Simulation summary

## V3Mn (space group Cmcm)
r2SCAN results
mean Bader charge on vanadium atoms: 0.22 e
mean Bader charge on manganese atoms: -0.65 e

## BaAg2SnSe3S (space group P1)
r2SCAN+rVV10 results
mean Bader charge on silver atoms: 0.31 e
mean Bader charge on barium atoms: 1.51 e
mean Bader charge on tin atoms: 1.36 e
mean Bader charge on selenium atoms: -0.84 e
mean Bader charge on sulfur atoms: -0.96 e

## Ca2BrClF2 (space group P4mm)
r2SCAN+rVV10 results
mean Bader charge on calcium atoms: 1.65 e
mean Bader charge on bromine atoms: -0.78 e
mean Bader charge on chlorine atoms: -0.82 e
mean Bader charge on fluorine atoms: -0.85 e

## C8H10O3 (space group P21)
r2SCAN+rVV10 results
mean Bader charge on carbon atoms: 0.23 e
mean Bader charge on hydrogen atoms: 0.17 e
mean Bader charge on oxygen atoms: -1.21 e

## Hf (space group Im-3m)
r2SCAN results
mean Bader charge on hafnium atoms: 0.00 e

## Pt9RhNb2 (space group P4/mmm, #123)
r2SCAN results
mean Bader charge on niobium atoms: 1.72 e
mean Bader charge on rhodium atoms: 0.16 e
mean Bader charge on platinum atoms: -0.40 e

## IrSbTe (space group P213, #198)
r2SCAN results
mean Bader charge on iridium atoms: -0.62 e
mean Bader charge on antimony atoms: 0.57 e
mean Bader charge on tellurium atoms: 0.05 e

## UMg2Li2S6 (space group C2/m, #12)
r2SCAN results
mean Bader charge on lithium atoms: 0.91 e
mean Bader charge on magnesium atoms: 1.71 e
mean Bader charge on uranium atoms: 2.20 e
mean Bader charge on sulfur atoms: -1.24 e

## HgAs (space group R-3m, #166)
r2SCAN+rVV10 results
mean Bader charge on mercury atoms: 0.00 e
mean Bader charge on arsenic atoms: 0.00 e

## Rb2CdNiCl6 (space group R-3m)
r2SCAN+U+rVV10 results
mean Bader charge on rubidium atoms: 0.89 e
mean Bader charge on cadmium atoms: 1.22 e
mean Bader charge on nickel atoms: 1.18 e
mean Bader charge on chlorine atoms: -0.70 e

## AlTiGe (space group P4/nmm, #129)
r2SCAN results
mean Bader charge on titanium atoms: 0.94 e
mean Bader charge on aluminum atoms: 1.04 e
mean Bader charge on germanium atoms: -1.98 e

## ScAuGeS3 (space group Cmcm, #63)
r2SCAN results
mean Bader charge on gold atoms: 0.07 e
mean Bader charge on scandium atoms: 1.88 e
mean Bader charge on germanium atoms: 0.95 e
mean Bader charge on sulfur atoms: -0.96 e

## SnAgMg4 (space group C2/c, #15)
r2SCAN results
mean Bader charge on magnesium atoms: 1.36 e
mean Bader charge on silver atoms: -2.52 e
mean Bader charge on tin atoms: -2.90 e

## C3H8N10O4 (space group P-1, #2)
r2SCAN+rVV10 results
mean Bader charge on carbon atoms: 1.21 e
mean Bader charge on hydrogen atoms: 0.46 e
mean Bader charge on oxygen atoms: -0.48 e
mean Bader charge on nitrogen atoms: -0.53 e

## SrAlO4B (space group Pccn, #56)
r2SCAN results
mean Bader charge on strontium atoms: 1.67 e
mean Bader charge on aluminum atoms: 2.57 e
mean Bader charge on boron atoms: 2.40 e
mean Bader charge on oxygen atoms: -1.66 e

## Sm2K3SbTe6 (space group C2/m, #12)
r2SCAN+rVV10 results
mean Bader charge on potassium atoms: 0.79 e
mean Bader charge on samarium atoms: 1.77 e
mean Bader charge on antimony atoms: 0.77 e
mean Bader charge on tellurium atoms: -1.11 e

## As2SeS2 (space group P21/c, #14)
r2SCAN+rVV10 results
mean Bader charge on arsenic atoms: 0.75 e
mean Bader charge on selenium atoms: -0.37 e
mean Bader charge on sulfur atoms: -0.56 e

## Nb3TiZr (space group Cmcm, #63)
r2SCAN results
mean Bader charge on zirconium atoms: 0.66 e
mean Bader charge on titanium atoms: 0.80 e
mean Bader charge on niobium atoms: -0.49 e

## Al2Au10Sr (space group Fmmm, #69)
r2SCAN results
mean Bader charge on strontium atoms: 1.50 e
mean Bader charge on gold atoms: -0.56 e
mean Bader charge on aluminum atoms: 2.04 e

## α-Y2Si2O7 (space group P-1, #2)
r2SCAN results
mean Bader charge on yttrium atoms: 2.32 e
mean Bader charge on silicon atoms: 3.31 e
mean Bader charge on oxygen atoms: -1.61 e

## CeAg2Rb3Cl9 (space group P-3m1, #164)
r2SCAN+rVV10 results
mean Bader charge on rubidium atoms: 0.89 e
mean Bader charge on silver atoms: 0.67 e
mean Bader charge on cerium atoms: 2.15 e
mean Bader charge on chlorine atoms: -0.69 e

## Ba2B2O5 (space group P21/c)
r2SCAN results
mean Bader charge on barium atoms: 1.64 e
mean Bader charge on boron atoms: 2.40 e
mean Bader charge on oxygen atoms: -1.61 e

## PtN2O6 (space group P21/c, #14)
r2SCAN+rVV10 results
mean Bader charge on platinum atoms: 1.09 e
mean Bader charge on nitrogen atoms: 0.89 e
mean Bader charge on oxygen atoms: -0.48 e

## AlTi8Sb2 (space group C2/m, #12)
r2SCAN results
mean Bader charge on titanium atoms: 0.54 e
mean Bader charge on aluminum atoms: -1.11 e
mean Bader charge on antimony atoms: -1.62 e